DFT results

Compound & Space group & Case & Method & Vibrational energy ħω of C in the fixed host (lowest of three modes) [meV] & Vibrational energy ħω of C in the fixed host (middle of three modes) [meV] & Vibrational energy ħω of C in the fixed host (highest of three modes) [meV] \\
\hline
TaN & No. 187 & C bound to the Ta vacancy, C coordinated to 1 N, host N in off-lattice positions & r²SCAN & 69 & 83 & 123 \\